DFT results

- clean Ge(100)-p(2×2) with buckled dimers, surface Ge atom (bonded to 3 Ge, and to C of the adsorbate; 0.5 Å below the adsorbate-free surface's top heavy atom; one of 2 alike) beside intact adsorbed C2H4, θ = 0.78 nm⁻²: r2SCAN ΔSCF on r2SCAN+rVV10 geometries (remark: a 3p hole stands in for the 3d one) binding energy E$_{b}$ of the germanium 3d5/2 level with respect to the vacuum level of the surface without adsorbates (calibrated to one measured line) 33.48 eV, E$_{B}$(Ge 3d5/2) − E$_{B}$(substrate Ge 3d5/2) -0.32 eV, Ge 3d5/2 CLS in the initial-state approximation, relative to the substrate peak -0.39 eV, screening component of the substrate-referenced germanium 3d5/2 binding-energy shift 0.07 eV